{"compound": "extra O atom at an interstitial site near the amorphous Al2O3/amorphous In3GaZn2O8 interface", "system": "3.6 Å into the amorphous Al2O3 from interface 1, bonded to 1 Al + 1 In + 1 O at charge +1, bonded to 3 Al at charge -2", "method": "HSE06", "remark": "one site in one model; not converged with the cell's size; its depth differs with its charge; this method missed its lab check", "defect effective U parameter centered on charge state 0 [eV]": 1.09}
{"compound": "gaseous AsFBr2", "system": "name: dibromofluoroarsine", "method": "binary-encounter-Bethe (BEB) theory on G0W0 levels//ωB97X-D3(BJ)", "remark": "not checked against measurements", "k_ion (Maxwellian electrons, kBT = 2 eV) [m³/s]": 3.3e-16, "k_ion (Maxwellian electrons, kBT = 3 eV) [m³/s]": 2.9e-15, "k_ion (Maxwellian electrons, kBT = 5 eV) [m³/s]": 1.9e-14, "k_ion (Maxwellian electrons, kBT = 10 eV) [m³/s]": 9.5e-14}
{"compound": "reaction H2* → 2 H* on Ni-terminated δ-Ni2Si(100) (axes b < a < c) precovered with 13.4 Si per nm²", "system": "cell cross-section 1.05 nm^2", "method": "RPBE//rev-vdW-DF2", "remark": "it binds differently on the clean surface", "ΔETS relative to the clean surface (gas-phase reference for both) [eV]": 0.75}
{"compound": "zinc-blende AsGa", "space_group": "F-43m", "system": "Va(Ga)-As(Ga), charge 0, spin 1/2, about C1 symmetry, nucleus: As with 3 Ga at 2.41 to 2.45 Å, 3.67 Å from the atom with the most spin", "method": "PBEsol on HSE06 geometries", "remark": "probably depends on the cell's size", "eQV_zz/h at the ⁷⁵As nucleus [MHz]": -40.7, "net unpaired spin inside the atomic Voronoi polyhedron [electrons]": 0.056}
{"compound": "SiF3-NHSiH3 + H2O reaction in aqueous solution (Si–N cleavage, silicon nitride cluster model)", "system": "A-type (associative) path, +1 explicit H2O, neat water", "method": "DLPNO-CCSD(T)/CBS//B3LYP-D4 plus ωB97M-V/SMD solvation", "remark": "this method missed its lab check", "ΔGRC relative to isolated reactants (T = 25 °C) [kJ/mol]": 19.9, "free energy of the Si–O bond-forming transition state TS1 relative to the isolated reactants at 25 °C [kJ/mol]": 22.4, "ΔG for forming the first intermediate, an adduct, from the separate reactants at 25 °C [kJ/mol]": 19.0, "Gibbs free energy of TS2 (2 H transfers) relative to the separated reactants at 25 °C [kJ/mol]": 69.8, "Gibbs free energy of the second intermediate (adduct) relative to the separated reactants at 25 °C [kJ/mol]": -13.7, "ΔG of the product complex vs. separated reactants (25 °C) [kJ/mol]": -34.4}
{"compound": "alpha-Al2O3(0001) bearing 5.1 terminal F/nm² and 5.1 bridging F/nm² after fluorination", "system": "etch step *AlF2 + *O + HF(g) + HF(g) → *AlF2-F + *O-H + HF(g) (HF splitting its H-F bond over AlF2 and O, with a second HF as the proton's relay), supercell cross-section 1.37 nm²", "method": "rev-vdW-DF2//r2SCAN+rVV10", "remark": "not checked against measurements; a barrierless path may exist; a higher saddle may lie on the way; the molecule first splits at other atoms; the saddle covers only a later part of the step", "Ea (from the adsorbed state) [eV]": 0.65, "energy of the transition state with respect to the infinitely separated reactants [eV]": -0.76}
{"compound": "Sc:HfO2 in the antipolar Pbca phase, 6.25 cation% Sc, with compensating V_O on 1.56% of O sites", "system": "epitaxial constraint: polar phase (001), biaxial strain +3%, orientation of lowest energy for this phase, 1 SQS, Hf30Sc2O63", "method": "HSE06 on r2SCAN+rVV10 geometries", "remark": "not checked against measurements", "energy referenced to the polar Pca21 film [meV per formula unit]": -16.8}
{"compound": "4H-SiC", "space_group": "P63mc", "system": "Be on Si's site, on the 2b site with 4 C neighbours at a mean 1.89 Å", "method": "HSE06", "remark": "may be too deep; a lower state may be missing; the host's gap may be too narrow", "(0/1-) level relative to the valence band maximum [eV]": 0.36, "lab value": "SiC (phase not stated): defect level above the valence band = 0.6 eV (3e+17 carriers per cm³, for Be, 100 to 400 K, acceptor, electrical measurements)"}
{"compound": "amorphous Si3N4 surface carrying 4.3 × 10¹⁴ NH2/cm² and 4.3 × 10¹⁴ NH/cm²", "system": "band of the Si-N stretch of NH2 bonded to Si (3 modes per cell) at the reacting site before the step N-H* + Hf(NMe2)4 → N-Hf(NMe2)3* + HNMe2, supercell cross-section 1.2 nm²", "method": "r2SCAN+rVV10", "remark": "not checked against measurements; one small patch, and a learned potential made the glass", "infrared intensity per cell for polarization perpendicular to the surface [km/mol]": 66}
{"compound": "clean InN(10-10)", "system": "reaction PH3(g) → PH2* + H* (dissociative adsorption; PH2 goes to the N atom and H to the In atom) at two bonded surface atoms (bare In and bare N), 1.61 nm² cell", "method": "RPBE//r2SCAN+rVV10", "remark": "not checked against measurements", "adsorption energy prior to reaction, negative for binding [eV]": -0.61, "overall reaction energy, from the separated reactants to the product [eV]": -1.41}
{"compound": "dissociation of adsorbed SiH2I2 into adsorbed SiHI2 and adsorbed H on Si-terminated MnP-type RhSi(011) (axes b < a < c) precovered with 12.6 Si atoms/nm²", "system": "cell cross-section 1.58 nm^2", "method": "harmonic transition-state theory on r2SCAN+rVV10//rev-vdW-DF2", "remark": "the same calculation in rev-vdW-DF2 missed its lab check on clean surfaces' barriers; the search may have missed a lower arrangement of the layer", "lg(k_fwd/s⁻¹) at 200 °C": 9.5, "lg(k_fwd/s⁻¹) at 300 °C": 10.1, "lg(k_fwd/s⁻¹) at 400 °C": 10.4, "log10 kb (s⁻¹ per site, unit coverages) at 300 °C": 1.8, "log10 of the reaction probability per gas-surface collision at 300 °C": -1.3}
{"compound": "amorphous In-Ga oxide (In:Ga = 1:2)", "system": "O atom (bonded to 3 Ga; 3.06 Å from the defect) at an O vacancy with one H 2.3 Å away (charge -1; as H on metal; the missing O was bonded to 1 In and 3 Ga; the metals nearest to the vacant site are Ga at 1.6 Å, Ga at 1.7 Å, Ga at 2.3 Å, In at 2.7 Å and Ga at 3.3 Å)", "method": "LAK on r2SCAN geometries", "remark": "such values missed their lab check; a learned potential made the glass; metals trap two of the electrons, and in HSE06 such forms are almost never as stable as charge +1", "C_Q (e²qQ/h) of ¹⁷O [MHz]": 5.16}